r2SCAN run on AgSe₂ [Pnnm, orthorhombic] finished: percent expansion of the a axis for 1% volume expansion = 0.20, percent change in lattice parameter b per 1% change in volume = 0.30, % change in c per 1% change in cell volume = 0.50
r2SCAN + spin-orbit coupling run on YP5 [P21/m] (remark: The undoped crystal's own electrons and holes change the coefficient by 10 μV/K or more up to 10¹⁹ per cm³ at 600 K and up to 10²⁰ at 900 K, and the second set's often at heavier doping and lower temperature too. Those values, of which some even have their sign reversed, hang on the gap, and on giving electrons and holes the same relaxation time. r2SCAN usually makes a gap too narrow. HSE06 gives these bands a gap of 0.70 eV) finished: intrinsic electrical conductivity in the most conductive direction divided by the relaxation time at 300 K = 0.0032 ×10¹⁸ per Ω m s, intrinsic electrical conductivity in the most conductive direction divided by the relaxation time at 600 K = 0.22 ×10¹⁸ per Ω m s, intrinsic electrical conductivity in the most conductive direction divided by the relaxation time at 900 K = 1.2 ×10¹⁸ per Ω m s, second-highest principal conductivity over scattering time at 300 K without doping = 0.0022 ×10¹⁸ per Ω m s, second-highest principal conductivity over scattering time at 600 K without doping = 0.14 ×10¹⁸ per Ω m s, second-highest principal conductivity over scattering time at 900 K without doping = 0.74 ×10¹⁸ per Ω m s
r2SCAN + spin-orbit coupling run on Al₂SeO₆ [Pnnm, orthorhombic], hole-type charge carriers finished: peak thermoelectric power factor per relaxation time at 300 K = 6.5 ×10¹⁰ W/(m K² s), peak thermoelectric power factor per relaxation time at 600 K = 17 ×10¹⁰ W/(m K² s), peak thermoelectric power factor per relaxation time at 900 K = 24 ×10¹⁰ W/(m K² s)
HSE06 + spin-orbit coupling run on TiNb₃O₆ [R3̄, rhombohedral], conduction electrons finished: peak thermoelectric power factor per relaxation time at 300 K = 12 ×10¹⁰ W/(m K² s), peak thermoelectric power factor per relaxation time at 600 K = 15 ×10¹⁰ W/(m K² s), peak thermoelectric power factor per relaxation time at 900 K = 13 ×10¹⁰ W/(m K² s)
HSE06 run on NaBrO2·3H2O [P-1] finished: high-frequency dielectric constant = 2.31, n = 1.52, Δn = 0.111, below-gap reflectance = 0.043, α_e = 9.58 Å³ per formula unit
PBEsol + spin-orbit coupling run on La₃Sn₇ [Cmmm, orthorhombic] finished: superconducting energy gap = 0.29 meV, spread in the pairing gap Δ = 25 %, London penetration depth λ_L = 70 nm, coherence length in the superconducting state = 210 nm, phonon-enhanced Sommerfeld coefficient = 24 mJ/(K² mol of formula units), N_↑(E_F) + N_↓(E_F) = 0.63 per eV per atom
r2SCAN+U run on FeSiP₃O₁₁ [R3̄c, rhombohedral], for T = 600 K finished: a-axis lattice thermal conductivity = 2.2 W/m-K, b-direction phonon thermal conductivity k_ph = 2.2 W/m-K, lattice part of the thermal conductivity along c = 2.5 W/m-K
r2SCAN+U run on Ti4O3F9 [C2] finished: theoretical band gap = 0.30 eV
r2SCAN+rVV10 and r2SCAN run on silicon monotelluride [Cmc2₁, orthorhombic] finished: conduction-band Fröhlich electron–phonon coupling constant = 0.238, e⁻ polaron binding energy = 3.9 meV, electron polaron mass = 0.24 m_0, effective LO phonon energy ħω_LO = 15 meV
HSE06 + spin-orbit coupling run on MgCdO2 [R-3m], holes finished: S (600 K, doping 1e+18 cm⁻³) = 850 μV/K, S (600 K, doping 1e+19 cm⁻³) = 652 μV/K, S (600 K, doping 1e+20 cm⁻³) = 454 μV/K, S (600 K, doping 1e+21 cm⁻³) = 256 μV/K
HSE06 + spin-orbit coupling run on Cu₉SbAs₂S₁₂ [I4̄2m, tetragonal] finished: intrinsic carrier conc. (T = 300 K) = 1.6e+14 cm⁻³, intrinsic carrier conc. (T = 600 K) = 2.2e+17 cm⁻³, intrinsic carrier conc. (T = 900 K) = 3.4e+18 cm⁻³
r2SCAN + spin-orbit coupling run on La₃ScO₆ [R3̄, rhombohedral], conduction electrons finished: S (600 K, doping 1e+18 cm⁻³) = -672 μV/K, S (600 K, doping 1e+19 cm⁻³) = -475 μV/K, S (600 K, doping 1e+20 cm⁻³) = -293 μV/K, S (600 K, doping 1e+21 cm⁻³) = -160 μV/K